DFT results

MgMnO2 (P21/m) | r2SCAN+U | number of 3d electrons per manganese atom in filled states: 5.2 | DOS-weighted average of E − E_VBM over occupied Mn 3d states: -2.55 eV | number of 2p electrons per oxygen atom in filled states: 5.4 | DOS-weighted average of E − E_VBM over occupied O 2p states: -3.64 eV
Ca2Pd17 (R-3m) | r²SCAN | number of 4d electrons per palladium atom in filled states: 9.3 | occupied Pd 4d band center relative to the Fermi level: -2.48 eV
Tl2IrF6 (P-3m1) | r²SCAN | number of 6s electrons per thallium atom in filled states: 1.9 | DOS-weighted average of E − E_VBM over occupied Tl 6s states: -2.92 eV | number of 6p electrons per thallium atom in filled states: 0.4 | DOS-weighted average of E − E_VBM over occupied Tl 6p states: -4.67 eV | number of 5d electrons per iridium atom in filled states: 6.5 | DOS-weighted average of E − E_VBM over occupied Ir 5d states: -3.29 eV
Li2Mn3PuS6 (C2/m) | r²SCAN | number of 3d electrons per manganese atom in filled states: 5.3 | DOS-weighted average of E − E_VBM over occupied Mn 3d states: -2.92 eV | number of 6d electrons per plutonium atom in filled states: 2.5 | number of 5f electrons per plutonium atom in filled states: 5.2 | DOS-weighted average of E − E_VBM over occupied Pu 5f states: -1.37 eV | number of 3p electrons per sulfur atom in filled states: 4.9
AcAgMo2O8 (P-3m1) | r²SCAN | number of 4d electrons per silver atom in filled states: 9.9 | DOS-weighted average of E − E_VBM over occupied Ag 4d states: -1.02 eV | number of 6d electrons per actinium atom in filled states: 1.0 | DOS-weighted average of E − E_VBM over occupied Ac 6d states: -3.35 eV | number of 5f electrons per actinium atom in filled states: 0.4 | DOS-weighted average of E − E_VBM over occupied Ac 5f states: -2.56 eV
BaMgCuGa (R3m) | r²SCAN | number of 4p electrons per gallium atom in filled states: 3.4 | occupied Ga 4p band center relative to the Fermi level: -1.98 eV
RbMgNpTe3 (Cmcm) | r2SCAN+rVV10 | number of 4p electrons per rubidium atom in filled states: 6.0 | DOS-weighted average of E − E_VBM over occupied Rb 4p states: -11.80 eV | number of 6d electrons per neptunium atom in filled states: 2.0 | number of 5f electrons per neptunium atom in filled states: 4.2 | DOS-weighted average of E − E_VBM over occupied Np 5f states: -0.83 eV | number of 5s electrons per tellurium atom in filled states: 1.8
LaYAgAu (Amm2) | r²SCAN | number of 5d electrons per lanthanum atom in filled states: 2.4 | occupied La 5d band center relative to the Fermi level: -2.05 eV | number of 4f electrons per lanthanum atom in filled states: 0.2 | occupied La 4f band center relative to the Fermi level: -1.93 eV | number of 4d electrons per yttrium atom in filled states: 2.0 | occupied Y 4d band center relative to the Fermi level: -1.92 eV
BaSi6ON8 (Imm2) | r²SCAN | number of 5p electrons per barium atom in filled states: 6.0 | DOS-weighted average of E − E_VBM over occupied Ba 5p states: -11.66 eV | number of 3p electrons per silicon atom in filled states: 1.1 | DOS-weighted average of E − E_VBM over occupied Si 3p states: -5.09 eV | number of 2p electrons per oxygen atom in filled states: 5.2 | DOS-weighted average of E − E_VBM over occupied O 2p states: -4.73 eV
Ba2Au3Ga4Al (P-4m2) | r²SCAN | number of 5p electrons per barium atom in filled states: 5.9 | occupied Ba 5p band center relative to the Fermi level: -13.38 eV | number of 5d electrons per gold atom in filled states: 9.6 | occupied Au 5d band center relative to the Fermi level: -4.91 eV | number of 4s electrons per gallium atom in filled states: 1.4 | occupied Ga 4s band center relative to the Fermi level: -6.10 eV
Pd3PtGa (Pnma) | r²SCAN | number of 4d electrons per palladium atom in filled states: 9.3 | occupied Pd 4d band center relative to the Fermi level: -2.68 eV | number of 5d electrons per platinum atom in filled states: 9.0 | occupied Pt 5d band center relative to the Fermi level: -2.95 eV | number of 4s electrons per gallium atom in filled states: 1.1 | occupied Ga 4s band center relative to the Fermi level: -7.20 eV
KCoBr2F (P21/m) | r2SCAN+U+rVV10 | number of 3p electrons per potassium atom in filled states: 6.0 | DOS-weighted average of E − E_VBM over occupied K 3p states: -11.53 eV | number of 3d electrons per cobalt atom in filled states: 7.2 | DOS-weighted average of E − E_VBM over occupied Co 3d states: -2.95 eV | number of 4p electrons per bromine atom in filled states: 5.6 | DOS-weighted average of E − E_VBM over occupied Br 4p states: -1.68 eV
Y2Pt3Al4Si (P-4m2) | r²SCAN | number of 3p electrons per silicon atom in filled states: 2.9 | occupied Si 3p band center relative to the Fermi level: -4.05 eV
LaCrO3 (Pm-3m) | r2SCAN+U | number of 5d electrons per lanthanum atom in filled states: 1.1 | DOS-weighted average of E − E_VBM over occupied La 5d states: -3.90 eV | number of 4f electrons per lanthanum atom in filled states: 0.2 | DOS-weighted average of E − E_VBM over occupied La 4f states: -2.79 eV | number of 3d electrons per chromium atom in filled states: 4.1 | DOS-weighted average of E − E_VBM over occupied Cr 3d states: -2.56 eV
Cs2Ru(NO)(C2O4)Cl3 (P-1) | r²SCAN | number of 2p electrons per oxygen atom in filled states: 4.5 | DOS-weighted average of E − E_VBM over occupied O 2p states: -4.51 eV | number of 2p electrons per nitrogen atom in filled states: 2.6 | DOS-weighted average of E − E_VBM over occupied N 2p states: -7.95 eV | number of 3p electrons per chlorine atom in filled states: 5.5 | DOS-weighted average of E − E_VBM over occupied Cl 3p states: -2.21 eV
cubic K2PtBr6 (Fm-3m) | r2SCAN+rVV10 | number of 3p electrons per potassium atom in filled states: 6.0 | DOS-weighted average of E − E_VBM over occupied K 3p states: -12.32 eV | number of 5d electrons per platinum atom in filled states: 8.3 | DOS-weighted average of E − E_VBM over occupied Pt 5d states: -3.42 eV | number of 4p electrons per bromine atom in filled states: 5.4 | DOS-weighted average of E − E_VBM over occupied Br 4p states: -1.68 eV
MnFeAs (P-62m) | r²SCAN | number of 3d electrons per manganese atom in filled states: 5.6 | occupied Mn 3d band center relative to the Fermi level: -3.08 eV | number of 3d electrons per iron atom in filled states: 6.8 | occupied Fe 3d band center relative to the Fermi level: -2.69 eV | number of 4s electrons per arsenic atom in filled states: 1.6 | occupied As 4s band center relative to the Fermi level: -12.58 eV
K2Li2TiS4 (P42/mcm) | r²SCAN | number of 3p electrons per potassium atom in filled states: 6.0 | DOS-weighted average of E − E_VBM over occupied K 3p states: -13.40 eV | number of 3d electrons per titanium atom in filled states: 2.7 | number of 3p electrons per sulfur atom in filled states: 5.0 | DOS-weighted average of E − E_VBM over occupied S 3p states: -1.71 eV
Sr2Ir3AgSb4 (P-4m2) | r²SCAN | number of 5d electrons per iridium atom in filled states: 8.3 | occupied Ir 5d band center relative to the Fermi level: -2.62 eV | number of 4d electrons per silver atom in filled states: 9.8 | occupied Ag 4d band center relative to the Fermi level: -5.50 eV | number of 5s electrons per antimony atom in filled states: 1.6 | occupied Sb 5s band center relative to the Fermi level: -10.15 eV
MgIrIn2 (Cmcm) | r²SCAN | number of 5d electrons per iridium atom in filled states: 8.4 | occupied Ir 5d band center relative to the Fermi level: -2.39 eV | number of 5s electrons per indium atom in filled states: 1.2 | occupied In 5s band center relative to the Fermi level: -5.94 eV | number of 5p electrons per indium atom in filled states: 2.3 | occupied In 5p band center relative to the Fermi level: -3.49 eV
Mg2AgZn16 (R3m) | r²SCAN | number of 4d electrons per silver atom in filled states: 9.9 | occupied Ag 4d band center relative to the Fermi level: -5.51 eV | number of 3d electrons per zinc atom in filled states: 10 | occupied Zn 3d band center relative to the Fermi level: -8.05 eV
Ta2NbRh3 (Pmma) | r²SCAN | number of 5d electrons per tantalum atom in filled states: 3.9 | occupied Ta 5d band center relative to the Fermi level: -2.63 eV | number of 4d electrons per niobium atom in filled states: 4.1 | occupied Nb 4d band center relative to the Fermi level: -2.50 eV | number of 4d electrons per rhodium atom in filled states: 8.2 | occupied Rh 4d band center relative to the Fermi level: -3.14 eV
YPd7Ga2 (I4/mmm) | r²SCAN | number of 4p electrons per gallium atom in filled states: 2.1 | occupied Ga 4p band center relative to the Fermi level: -3.41 eV
BaSbI (Cmcm) | r2SCAN+rVV10 | number of 5p electrons per iodine atom in filled states: 5.7 | occupied I 5p band center relative to the Fermi level: -3.43 eV